Computed values

Ba2H3Cl [P-3m1]
functional: DFT (PBEsol)
formation enthalpy: -1.1 eV/atom

RuPd5 [P-62m]
functional: DFT (PBEsol)
remark: doubtful: two programs disagree under PBEsol
formation enthalpy: 0.1 eV/atom

ordered In0.75Al0.25P0.25As0.75 [Pmm2]
functional: r²SCAN+SOC
computed E_g^dir: 0.693 eV

YScGaN3 [P3m1], +1% uniaxial strain along [1-100]
functional: r2SCAN meta-GGA
average lateral strain: -0.317 %

FeCu4In [F-43m]
functional: DFT-LDA
remark: not the ground state
net magnetic moment μ: 0.5 Bohr magnetons per atom

Ti2Zr3S4Se6 [P3m1]
functional: r²SCAN+rVV10
volume per atom: 23 Å³/atom

TlHIBr [Ima2]
functional: DFT (PBEsol)
CBM effective mass: 0.26 mₑ

Ba2AlNbO6 [Fm-3m]
functional: r2SCAN meta-GGA
remark: without LO-TO splitting
highest Γ-point phonon frequency: 761 cm⁻¹

Mo3N [P6322]
functional: MACE-MPA-0 (machine-learned potential)
formation enthalpy: -0.1 eV/atom

Mg2YFe2 [I4/mmm]
functional: MACE-MPA-0 (machine-learned potential)
formation enthalpy: 0.2 eV/atom

Ba5Mg [P4/mmm]
functional: HSE06 hybrid DFT
remark: doubtful: it includes the strain energy of another functional's geometry
formation enthalpy: 0.0 eV/atom

CuHg2AlS4 [I-4]
functional: r2SCAN meta-GGA
bulk modulus B: 71 GPa

InSn2Sb [R3m]
functional: PET-OMAD-S (machine-learned potential)
volume per atom: 28 Å³/atom

B2PN [R3m]
functional: r2SCAN meta-GGA
transverse wave speed c_T in a polycrystalline solid: 7.871 km/s
elastic Debye temperature θ_D: 1249 K

GeSiC2 [R3m], at 10 GPa
functional: HSE06 hybrid DFT
computed E_g^dir: 2.938 eV

InGaSSe2 [Cc]
functional: r2SCAN meta-GGA
formation enthalpy: -0.7 eV/atom

AsP3 [R3]
functional: r²SCAN+rVV10
computed E_g^dir: 1.657 eV

Ca3InO [Pm-3m]
functional: DFT (PBEsol)
remark: without LO-TO splitting
highest Γ-point phonon frequency: 273 cm⁻¹

TaNi2Ga [P4/mmm]
functional: DFT-LDA
mean density of states in a window of roughly ±0.2 eV centred on E_F: 0.638 states/eV per atom
mean Fermi speed: 5.013 10⁵ m/s

ordered Al0.5Sc0.25Ga0.25N [R3m]
functional: DFT (PBEsol)
harmonic mean of the directional hole effective masses: 0.673 mₑ
arithmetic mean of the Voigt and Reuss shear moduli: 158.0 GPa
Young's modulus (Voigt–Reuss–Hill average): 388.4 GPa
C11: 494.7 GPa
C12: 131.3 GPa

HfZrTiSe4S2 [Cm]
functional: r²SCAN+D3(BJ)
average bond length from S to its 3 closest atoms: 2.498 Å
average bond length from Se to its 3 closest atoms: 2.642 Å

Y2C [P63/mmc]
functional: MACE-MPA-0 (machine-learned potential)
ΔE relative to R-3m: 38.85 meV atom⁻¹

AuMgBi [F-43m], at 3 GPa
functional: r2SCAN meta-GGA
volume per atom: 24 Å³/atom

ZrSnTe [P4/nmm]
functional: PET-OMAD-S (machine-learned potential)
volume per atom: 24 Å³/atom